crystal & space group & system & functional & remark & result \\
\hline
molybdenite (MoS2) & P6_3/mmc, hexagonal & chlorine–carbon complex (Cl_S–C_S), 2H polytype, at the measured lattice, charge +1, C3v symmetry, local vibrational mode: the highest of 2 & GGA-PBEsol & - & harmonic frequency 628 cm-1 \\
the gas-phase dissociative ionization e⁻ + SiBr(NMe2)2 → SiBr(NMe2) + NMe2⁺ (rearranged) + 2 e⁻ & - & - & r2SCAN-D4//ωB97X-D3(BJ) & not checked against measurements & thermochemical threshold Eth(0 K) 7.97 eV \\
amorphous In-Ga-Zn-O (In:Ga:Zn = 2:3:1) & - & H atom (neighbours Ga at 1.62 Å (which has 4 O), In at 2.07 Å (6 O); nearest O at 2.35 and 2.58 Å) at an O vacancy with one H 3.4 Å away (charge 0; as H on metal; the missing O was bonded to 2 In and 2 Ga; the metals nearest to the vacant site are In at 2.2 Å, In at 2.3 Å, Zn at 2.4 Å, In at 2.7 Å and Ga at 3.2 Å) & LAK on r2SCAN geometries & a learned potential made the glass; this form is never the stable one in HSE06 & s-projected atomic spin population (PAW sphere) 0.001 electrons \\
gaseous Mo(CO)5(SMe2) & - & name: pentacarbonyl(dimethyl sulfide)molybdenum & ωB97X-D3(BJ) & - & ZPE correction 3.276 eV \\
H penetration into Ru(10-10) & - & surface → subsurface (0–2.15 Å) step for the most weakly bound of 14.4 H nm⁻² (10/cell), between the most stable sites of each, other adatoms on the surface, no tunneling & rev-vdW-DF2 + harmonic transition-state theory & not checked against measurements; the saddle leads to a state with another adatom moved & base-10 logarithm of the rate constant in s⁻¹ at 200 °C -0.3; base-10 logarithm of the rate constant in s⁻¹ at 300 °C 2.0; base-10 logarithm of the rate constant in s⁻¹ at 400 °C 3.6 \\
amorphous In-Ga oxide (In:Ga = 1:1) & - & O atom (bonded to 2 In and 1 Ga; 3.41 Å from the defect) at an O vacancy with one H 3.3 Å away (charge -1; as H on metal; the missing O was bonded to 1 In and 2 Ga; the metals nearest to the vacant site are In at 1.5 Å, Ga at 1.7 Å, Ga at 2.7 Å, Ga at 3.5 Å and In at 3.7 Å) & r²SCAN & such values missed their lab check; a learned potential made the glass; metals trap two of the electrons, and in HSE06 such forms are almost never as stable as charge +1 & C_Q(¹⁷O) 5.42 MHz; asymmetry parameter η of the electric field gradient tensor 0.43 \\
hydrogen interstitial near the heterointerface of an amorphous La2O3 film on amorphous SiO2 & - & 3.0 Å into the amorphous La2O3 layer from interface #2, charge-+1 geometry bonded to 1 La + 1 O, charge--1 geometry bonded to 3 La, EF at a-La2O3 VBM, against the H2 molecule & HSE & one site in one model; the H stays a proton, with its electrons on the stack's own atoms; not converged with the cell's size; not checked against measurements & E^f (q = 0) 1.39 eV \\
Ce in place of Zn at the 180° domain wall on (21-30) in wurtzite ZnO & - & an IDB* with a kink every 2½ cells, whose step moves those kinks, charge +2, one defect per 89 Å² of wall & LDA on r2SCAN+rVV10 geometries & not checked against measurements; one structure has almost no gap; uncorrected for its images' field, which can attract the wall & energy of attraction between the defect and the domain wall (negative if they repel) 0.274 eV; magnitude of the energy change of the defect from one domain to the other 0.004 eV \\